* a-GaZnO (Ga:Zn = 5:1), O atom (of a hydroxyl; neighbours Ga at 1.82 Å (which has 4 O), Ga at 1.85 Å (4 O); H at 1.089 Å; 1.09 Å from the defect) at an O vacancy with two H 2.7 and 4.2 Å away (charge +2; as one H on metal and a hydroxyl; the missing O was bonded to 3 Ga; the metals nearest to the vacant site are Ga at 2.0 Å, Ga at 2.1 Å, Ga at 2.4 Å, Ga at 2.8 Å and Ga at 3.4 Å): HSE06 ΔSCF on r2SCAN geometries (remark: a learned potential made the glass; without the cell's charged background, about 0.2 eV higher per unit of positive charge) O 1s XPS binding energy shift vs. the mean over O atoms in the defect-free film 0.94 eV
* β-Ga2O3, Hf(Ga)-H(i) complex, charge 0, on the Ga site with 6 O at 1.94 to 2.07 Å, atom: O with 3 Ga at 1.87 to 1.88 Å, 2.3 Å from the defect: HSE06 ΔSCF on r2SCAN geometries (remark: such values missed their lab check) O 1s core-level shift relative to the same site in the perfect crystal -0.49 eV, O 1s XPS chemical shift vs. the mean of all oxygen sites in the defect-free crystal -0.36 eV
* a-GaZnO (Ga:Zn = 1:2), O atom (neighbours Ga at 1.84 Å (which has 4 O), Zn at 1.96 Å (4 O), Zn at 2.02 Å (4 O), Ga at 2.12 Å (4 O); 2.95 Å from the defect) at an O vacancy holding one H (charge +1; as H on metal; the missing O was bonded to 2 Ga and 1 Zn; nearest metals Zn at 1.9 Å, Ga at 2.0 Å, Ga at 2.4 Å, Zn at 3.2 Å and Ga at 3.3 Å): LAK ΔSCF on r2SCAN geometries (remark: not checked against measurements; a learned potential made the glass; without the cell's charged background, about 0.2 eV higher per unit of positive charge) O 1s XPS binding energy shift vs. the mean over O atoms in the defect-free film 0.51 eV
* hydroxylated h-La2O3(0001) with 10.0 OH nm⁻², surface O atom (bonded to H and 2 La, and to Al of the adsorbate; donating an H bond to O; 0.2 Å above the adsorbate-free surface's top heavy atom) beside the adsorbed product of the step O-H* + AlEt3 → O-AlEt2* + C2H6, coverage 0.83 × 10¹⁴ cm⁻²: HSE06 ΔSCF on r2SCAN+rVV10 geometries (remark: its lab check passed, but had no case like this; one of several forms of this termination; the surface is metastable, as it has a lower form; the substrate's O line converged slowly; the product may have lower forms; a little less sure, as it converged slowly) ΔBE(O 1s) vs. the substrate peak 3.02 eV
* hydroxylated α-cristobalite SiO2(101) (single silanols, 4.9 OH/nm²), O atom (bonded to C and In; accepting 2 H bonds from O) of intact adsorbed InMe2(OiPr), coverage 0.61 × 10¹⁴ cm⁻²: PBEsol ΔSCF on r2SCAN+rVV10 geometries (remark: not checked against measurements; at best metastable, as a reacted form is lower) core-level O 1s binding-energy shift (relative to O bonded to C and In in gaseous InMe2(OiPr)) 0.79 eV
* amorphous In-Ga-Zn oxide (In:Ga:Zn = 5:1:3), O atom (of a hydroxyl; neighbours Zn at 2.06 Å (which has 4 O), Zn at 2.09 Å (4 O), In at 2.27 Å (4 O); H at 0.987 Å; 0.99 Å from the defect) at an O vacancy holding two H (charge +2; as one H on metal and a hydroxyl; the missing O was bonded to 2 In, 1 Ga and 1 Zn; nearest metals In at 2.2 Å, Zn at 2.2 Å, In at 2.3 Å, Ga at 2.3 Å and In at 3.4 Å): HSE06 ΔSCF on r2SCAN geometries (remark: a learned potential made the glass; without the cell's charged background, about 0.2 eV higher per unit of positive charge) O 1s XPS binding energy shift vs. the mean over O atoms in the defect-free film 1.62 eV
* amorphous In-Ga-Zn oxide (In:Ga:Zn = 1:1:4), O atom (neighbours Zn at 1.94 Å (which has 4 O), Zn at 2.02 Å (4 O), Zn at 2.13 Å (3 O), In at 2.15 Å (5 O); 2.59 Å from the defect) at an O vacancy (charge 0; the missing O was bonded to 1 In and 3 Zn; nearest metals Zn at 1.5 Å, Zn at 1.6 Å, Zn at 1.6 Å, In at 2.4 Å and Zn at 3.6 Å): r2SCAN ΔSCF (remark: not checked against measurements; a learned potential made the glass) O 1s XPS binding energy shift vs. the mean over O atoms in the defect-free film 0.01 eV
* a-InGaO (In:Ga = 1:1), O atom (of a hydroxyl; neighbours In at 2.11 Å (which has 5 O), In at 2.12 Å (6 O); H at 0.973 Å; 0.97 Å from the defect) at interstitial H (charge +1; as a hydroxyl; nearest metals In at 2.7 Å, In at 2.7 Å, In at 2.8 Å, Ga at 3.0 Å and Ga at 3.4 Å): r2SCAN ΔSCF (remark: a learned potential made the glass; without the cell's charged background, about 0.2 eV higher per unit of positive charge) O 1s XPS binding energy shift vs. the mean over O atoms in the defect-free film 1.15 eV
* TiN(001)/a-Ta2O5/TiN(001) MIM structure with 5.2 added oxygen atoms per nm², O atom (bonded to 1 H at 0.97 Å, 1 Ti at 2.06 Å and 1 Ta at 2.13 Å; bonded to the added H; 2.0 Å into the amorphous Ta2O5 from the electrode's outer plane) at interstitial H (2.4 Å into the amorphous Ta2O5 from the electrode's outer plane) in a stack: PBEsol ΔSCF on r2SCAN geometries (remark: atoms' shifts narrowly missed their lab check; one small model of the interface) change in the same atom's O 1s binding energy on introducing the defect 1.66 eV, initial-state term of ΔE_B(O 1s) relative to the same atom in the defect-free model 0.58 eV, final-state (screening) contribution to the O 1s binding energy shift relative to the same atom in the defect-free structure 1.08 eV
* amorphous ZrO2 between Pt(111) electrodes, O atom (bonded to 4 Zr at 2.07 to 2.43 Å; 3.7 Å into the amorphous ZrO2 from the electrode's outer plane) in a stack: PBEsol ΔSCF on r2SCAN geometries (remark: atoms' shifts narrowly missed their lab check; one small model of the interface; the shift's zero is unsure by a few tenths of an eV) O 1s CLS vs. mean BE in a-ZrO2 at 3–5.5 Å from the metal 0.86 eV, O 1s ΔBE (initial state only, vs. the a-ZrO2 average taken 3–5.5 Å from the metal) 0.63 eV, final-state contribution to the O 1s core-level shift relative to the mean line in amorphous ZrO2 3 to 5.5 Å from the metal 0.23 eV
* crystalline Si(001) with a nitrided SiO2 overlayer, O atom (bonded to 2 Si at 1.63 to 1.65 Å with an angle of 168°; 2.9 Å from the defect's centre; 1.3 Å into the amorphous SiO2 from the interface) at a regular Si-Si bond with added N (charge 0; spin moment 1 μB; 1.2 Å into the Si from the interface) in a stack: PBEsol ΔSCF on HSE06 geometries (remark: atoms' shifts narrowly missed their lab check; one small model of the interface; the mean of any spin-split line) O 1s BE shift (reference: mean peak position inside the amorphous SiO2, defect absent) -0.47 eV
* In-Ga-Zn oxide (amorphous, 1:4:1 metal atomic ratio), O atom (neighbours Ga at 1.84 Å (which has 4 O), Ga at 1.95 Å (5 O), Ga at 2.06 Å (5 O); 3.13 Å from the defect) at an O vacancy (charge 0; the missing O was bonded to 1 In, 1 Ga and 1 Zn; nearest metals Ga at 1.5 Å, In at 1.6 Å, Zn at 2.2 Å, Ga at 3.3 Å and Ga at 3.6 Å): LAK ΔSCF on r2SCAN geometries (remark: not checked against measurements; a learned potential made the glass) O 1s XPS binding energy shift vs. the mean over O atoms in the defect-free film 0.21 eV
* bixbyite Y2O3, V(O)-V(O) complex, charge 0, atom: O with 4 Y at 2.27 to 2.30 Å, 2.9 Å from the defect: HSE06 ΔSCF on r2SCAN geometries (remark: such values missed their lab check) O 1s core-electron binding energy shift (ΔCEBE) relative to the pristine lattice -0.06 eV
* sinoite (Si2N2O), Ge(Si) defect, charge -2, atom: O with 1 Si at 1.60 Å and 1 Ge at 1.83 Å, 1.8 Å from the defect: r2SCAN ΔSCF (remark: such values missed their lab check; metastable, as the same atoms form a lower defect) O 1s core-electron binding energy shift (ΔCEBE) relative to the pristine lattice -2.96 eV, initial-state O 1s binding-energy shift with respect to the pristine crystal -2.33 eV, final-state contribution to the O 1s core-level shift relative to the perfect crystal -0.63 eV
* sandwich of m-phase HfO2(010) between molybdenum (110) slabs (oxygen content raised by 5.6 atoms per nm²), O atom (bonded to 1 Mo at 1.93 Å and 1 Hf at 1.98 Å with an angle of 111°; 2.4 Å from the defect's centre; 2.0 Å into the monoclinic HfO2(010) from the electrode's outer plane) at interstitial H (4.1 Å into the monoclinic HfO2(010) from the electrode's outer plane) in a stack: PBEsol ΔSCF on r2SCAN geometries (remark: atoms' shifts narrowly missed their lab check; one small model of the interface; includes a wider rearrangement of the stack; atoms move off their sites) change in the same atom's O 1s binding energy on introducing the defect -1.10 eV, initial-state term of ΔE_B(O 1s) relative to the same atom in the defect-free model -0.35 eV, final-state (screening) contribution to the O 1s binding energy shift relative to the same atom in the defect-free structure -0.75 eV
* a-InGaO (In:Ga = 2:1), O atom (neighbours Ga at 1.91 Å (which has 4 O), Ga at 1.98 Å (5 O), In at 2.28 Å (6 O), In at 2.32 Å (6 O)), pristine structure from quench run 7: LAK ΔSCF on r2SCAN geometries (remark: not checked against measurements; a learned potential made the glass) O 1s XPS binding energy shift vs. the mean over O atoms in the defect-free film 0.79 eV
* a-InGaO (In:Ga = 1:2), O atom (of a hydroxyl; neighbours Ga at 1.98 Å (which has 5 O), In at 2.16 Å (6 O), In at 2.51 Å (7 O); H at 1.002 Å; 1.0 Å from the defect) at interstitial H (charge +1; as a hydroxyl; nearest metals Ga at 2.3 Å, Ga at 2.4 Å, In at 2.5 Å, Ga at 3.0 Å and In at 3.0 Å): r2SCAN ΔSCF (remark: a learned potential made the glass; without the cell's charged background, about 0.2 eV higher per unit of positive charge) O 1s XPS binding energy shift vs. the mean over O atoms in the defect-free film 0.88 eV
* amorphous HfO2 on amorphous Al2O3, O atom (bonded to 3 Al at 1.76 to 1.89 Å; 2.3 Å from the defect's centre; 1.9 Å into the amorphous Al2O3 from the interface) at an O vacancy (charge 0; 0.1 Å into the amorphous Al2O3 from the interface) in a stack: HSE06 ΔSCF (remark: atoms' shifts narrowly missed their lab check; one small model of the interface; a lower structure may be missing) change in the same atom's O 1s binding energy on introducing the defect -0.38 eV
* a-GaZnO (Ga:Zn = 2:1), O atom (neighbours Ga at 1.88 Å (which has 4 O), Ga at 1.91 Å (4 O), Zn at 1.93 Å (3 O); 2.98 Å from the defect) at an O vacancy (charge +2; the missing O was bonded to 2 Ga and 1 Zn; nearest metals Zn at 2.6 Å, Zn at 3.0 Å, Ga at 3.1 Å, Ga at 3.2 Å and Ga at 3.6 Å): LAK ΔSCF on r2SCAN geometries (remark: not checked against measurements; a learned potential made the glass; without the cell's charged background, about 0.2 eV higher per unit of positive charge) O 1s XPS binding energy shift vs. the mean over O atoms in the defect-free film 0.87 eV
* Cu(111) (clean surface), O atom (bonded to C and Si, and to Cu of the surface) of intact adsorbed Si(OEt)4, coverage 0.67 × 10¹⁴ cm⁻²: PBEsol ΔSCF on r2SCAN+rVV10 geometries (remark: not checked against measurements) core-level O 1s binding-energy shift (relative to O bonded to C and Si in gaseous Si(OEt)4, after adding the adsorbate-free surface's work function) -0.08 eV
* sandwich of m-phase HfO2(010) between tungsten (110) slabs (oxygen content raised by 5.6 atoms per nm²), O atom (bonded to 1 W at 1.99 Å and 2 Hf at 2.09 to 2.14 Å; 2.2 Å from the defect's centre; 2.1 Å into the monoclinic HfO2(010) from the electrode's outer plane) at an O vacancy (1.8 Å into the monoclinic HfO2(010) from the electrode's outer plane) in a stack: r2SCAN ΔSCF (remark: atoms' shifts narrowly missed their lab check; one small model of the interface; the shift's zero is unsure by a few tenths of an eV) O 1s XPS chemical shift relative to the average binding energy 3–5.5 Å from the metal electrode in defect-free monoclinic HfO2(010) -0.70 eV
* In-Ga-Zn oxide (amorphous, 5:1:6 metal atomic ratio), O atom (neighbours Zn at 1.94 Å (which has 4 O), Zn at 1.94 Å (4 O), In at 2.14 Å (6 O); 3.61 Å from the defect) at an O vacancy (charge 0; the missing O was bonded to 1 In and 3 Zn; nearest metals In at 1.8 Å, Zn at 1.9 Å, Zn at 2.1 Å, Zn at 2.7 Å and Zn at 3.7 Å): LAK ΔSCF on r2SCAN geometries (remark: not checked against measurements; a learned potential made the glass) O 1s XPS binding energy shift vs. the mean over O atoms in the defect-free film -0.19 eV
* amorphous In-Ga-Zn oxide (In:Ga:Zn = 2:3:1), O atom (neighbours Ga at 1.83 Å (which has 4 O), Zn at 1.96 Å (4 O), In at 2.13 Å (6 O); 2.18 Å from the defect) at an O vacancy holding one H (charge +1; as H on metal; the missing O was bonded to 1 In, 2 Ga and 1 Zn; nearest metals Ga at 2.0 Å, Zn at 2.1 Å, In at 2.3 Å, Ga at 2.4 Å and Ga at 3.4 Å): HSE06 ΔSCF on r2SCAN geometries (remark: not checked against measurements; a learned potential made the glass; includes a lasting rearrangement of the glass; without the cell's charged background, about 0.2 eV higher per unit of positive charge) O 1s XPS binding energy shift vs. the mean over O atoms in the defect-free film -0.31 eV
* model 2 of an amorphous SiO2 film on amorphous InGaZnO4, O atom (bonded to 2 Zn at 1.88 Å and 1 In at 2.09 Å; 2.9 Å from the defect's centre; 1.2 Å into the amorphous InGaZnO4 from the interface) at an O vacancy with added H (charge +1; 0.1 Å into the amorphous SiO2 from the interface) in a stack: HSE06 ΔSCF (remark: atoms' shifts narrowly missed their lab check; one small model of the interface; includes a wider rearrangement of the stack) change in the same atom's O 1s binding energy on introducing the defect 0.27 eV